At the ωB97M-V//r2SCAN+rVV10 level, the reaction O-H* + SiMe3(NMe2) → O-SiMe3* + HNMe2 (first ligand exchange) on a-SiO2 surface, OH coverage 4.1 nm⁻² (1.45 nm² surface cell) (remark: r2SCAN+rVV10 missed its lab check on barriers; a barrierless path may exist; a higher saddle may lie on the way; one patch of a glass that a learned potential made; the saddle covers only a later part of the step; the saddle covers only part of the step) shows a reverse barrier from the adsorbed products of 0.86 eV.
At the r2SCAN with HSE06 band edges level, Fe_Mg in cubic ordered Mg0.25Zn0.75Se [#215] (ordered alloy, elemental reference states for all atomic chemical potentials) (remark: not checked against measurements) shows an E_form (EF at midgap) of 2.36 eV and an equilibrium charge state for a mid-gap Fermi level of 0.00 e.
At the LDA on PBEsol geometries level, Rh randomly substituted for Al in cubic ScAl3 [#221] (defect-to-lattice-site ratio 2.9:100, corresponding to 4% of the aluminum positions) shows a N(EF) of 0.36 states/(eV atom).
At the RPBE level, a cluster of 4 rhenium atoms on adsorbate-free CoSi2(111) whose surface is a Si-Co-Si trilayer (lowest-lying isomer found, unreacted with the support) (remark: the same calculation in r2SCAN+rVV10 missed its lab check; a much lower form counts as reacted only by a slightly stretched bond; rests on an intact structure that is metastable against reacting with the surface) shows a −E_form per atom of the adsorbed cluster, relative to isolated adatoms (positive = stable) of -0.47 eV, a dissociation energy for loss of one atom as an isolated adatom of 0.88 eV, a formation energy per atom with respect to bulk metal of 1.11 eV, an Eb = (E_slab + n E_atom − E_cluster/slab)/n of 5.93 eV and a fragmentation energy, N → 2 + 2 atoms, both fragments adsorbed of 4.30 eV.
At the ωB97X-D3(BJ) level, the reactant complex for gas-phase oxidative addition of N2H4 to RuCl4 to give Ru(NH2)2Cl4 (multiplicity = 1) (remark: a ground state's spin is unsure; spin-contaminated) shows an entropy relative to the separated reactants at 298 K and 1 bar of -164.1 J/(mol K).
At the RPBE level, the Mo(110)/BCC Ta(110) coincidence interface doped with Ru (1 solute per 0.63 nm², 9:8 surface unit cell match, twist angle 19.5°, Ta strain 1.1% and 1.1%) (remark: not checked against measurements; an idealized interface, with no sites tried inside the Ta; an atom of the conductor has entered the other material) shows an E_seg at the most favorable segregation site, relative to a substitutional site in bulk Mo (negative if bound) of -1.21 eV.
According to RPBE//r2SCAN+rVV10, the etch step *GaF3 + HCl(g) → *GaF3-Cl + H (on 1 O), where Cl is shared with Ga (HCl splitting its H-Cl bond) on fluorinated beta-phase Ga2O3(010) carrying 2.9 on-top F and 8.7 bridging F per nm² (1.37 nm² surface cell) (remark: not checked against measurements; other bonds change too; the product isn't quite the equation's; the surface is metastable, as it has a lower form) has an energy barrier for the reverse reaction of 1.64 eV.
According to HSE06, a near-interface V_O–H complex for Hf0.5Zr0.5O2/SiO2 on Si(001) (0.1 Å into the amorphous SiO2 from interface 2, the first interface of SiO2 with Hf0.5Zr0.5O2) (remark: one site in one model; the passivant doesn't stay bonded at the defect; its depth differs with its charge) has a net spin magnetic moment in charge state +3 of 0.00 μ_B, a minimum bond length at the H atom (H–O bond), charge state +3 of 0.989 Å and a net atomic charge on the H atom from IAO population analysis, charge state +3 of 0.40 e.
According to r2SCAN on r2SCAN+rVV10 geometries, an isolated GaN(110) slab of 12 cation planes built from the B1 (Fm-3m) phase (bare surfaces) (remark: not checked against measurements; the film's outer layers changed phase; it may have no barrier to the lower form; only metastable) has a slab energy in excess of the bulk crystal divided by the total area of both surfaces of 1.466 J/m2.
At the PBEsol level, S diffusion along the Σ3 (112)[1-10] symmetric tilt grain boundary in fcc Rh (remark: the same calculation in r2SCAN missed its lab check) shows an energy barrier for migration along [1-10] of the pair formed by S on a Rh site and a Rh vacancy of 0.72 eV, an energy barrier for migration along [11-1] of the pair formed by S on a Rh site and a Rh vacancy of 1.06 eV, a migration energy of the S interstitial or interstitialcy along [1-10] of 0.86 eV and a migration energy of the S interstitial or interstitialcy along [11-1] of 2.98 eV.
At the r2SCAN level, Zr_Pd in a-Pd80Si20 (averaged over the different sites) (remark: not checked against measurements; a learned potential made the glass) shows a substitutional energy with respect to bulk zirconium and bulk palladium of -1.39 eV.
At the HSE06 on r2SCAN geometries level, a Zn atom (neighbours O at 1.87, 1.91, 1.95 and 2.31 Å; nearest metal Zn at 2.59 Å; 4.52 Å from the defect) at an O vacancy holding one H (charge 0; as H on metal; the missing O was bonded to 5 Zn; nearest metals Zn at 2.0 Å, Zn at 2.2 Å, Zn at 2.2 Å, Zn at 2.4 Å and Zn at 2.5 Å) in amorphous Ga-Zn oxide (Ga:Zn = 1:5) (remark: not checked against measurements; a learned potential made the glass; it may ionize in a larger cell; the isotropic part lacks core polarization; this form is never the stable one in HSE06) shows a ⁶⁷Zn isotropic hyperfine parameter A_iso of 19.4 MHz, a smallest-magnitude principal value of the ⁶⁷Zn hyperfine tensor of 18.6 MHz, an intermediate-magnitude principal value of the ⁶⁷Zn hyperfine tensor of 19.0 MHz and a principal ⁶⁷Zn HFCC (largest in magnitude) of 20.6 MHz.
At the r2SCAN+rVV10 level, the band of the symmetric Ru-Al stretch of Al bonded to eight Al and Ru (mixed with the motion of the slab's own bonds; one mode per cell) at the reacting site after the step RuCp2 → Ru(C5H5)* + C5H5* on bare Al(111) (1.1 nm² cell) (remark: the product may have lower forms; less sure, as it couples to atoms that were held) shows a contribution of the assigned motion to the band of 53 %.
According to LAK on r2SCAN geometries, a Ga atom (bonded to 4 O; 2.98 Å from the defect) at interstitial H (charge -1; as H on metal; nearest metals Ga at 1.5 Å, Zn at 2.2 Å, Ga at 2.7 Å, Ga at 3.0 Å and Ga at 3.3 Å) in amorphous Ga-Zn-O with Ga:Zn = 5:1 (remark: such values missed their lab check; a learned potential made the glass; usually not the lowest form at this charge; includes a lasting rearrangement of the glass) has a ⁷¹Ga NMR quadrupolar coupling parameter C_Q of -17.5 MHz.
At the HSE06 on r2SCAN+rVV10 geometries level, AlN:Mg,Hf (16.7 and 16.7 cat%, respectively), layered hexagonal structure with the layers fixed flat (in-plane lattice fixed to that of wurtzite (0001) at 0% biaxial strain, one Al32Mg8Hf8N48 special quasirandom structure) (remark: not checked against measurements) shows a valence band maximum relative to that of the wurtzite film, aligned at the anions of 0.85 eV and a ΔEc (conduction-band edge minus that of the wurtzite film, anion-referenced) of -0.69 eV.
At the ωB97X-D3(BJ) level, gaseous Nb(O)HEt2⁺ (doublet, rearranged, cation of: diethylhydridooxoniobium) shows a Nb–O distance of 1.659 Å and a closest Nb-C distance of 2.123 Å.